r2SCAN predicts that fergusonite YNbO4 [C2/c] (+1.12% shear strain between [100] and [010]) has a calculated lowest direct bandgap of 4.288 eV. In the lab, unstrained YNbO4 (C2/c) shows an optical gap of 4.3 eV (luminescence excitation spectrum).
HSE06 gives KMgCuS2 [P2/c] a calculated lowest direct bandgap of 3.676 eV.
optB88-vdW gives ZnGaAsS [R3m] ((0001) plane strained biaxially by +1.6%) a calculated lowest direct bandgap of 0.710 eV.
GW (G₀W₀@HSE06) predicts that kyanite (Al2SiO5) (ε_[010] = +1.5%, uniaxial) has a calculated lowest direct bandgap of 9.201 eV. As measured, unstrained Al2SiO5 (kyanite, P-1) has a band gap of 9.4 eV (300 K, normal-incidence specular reflectance).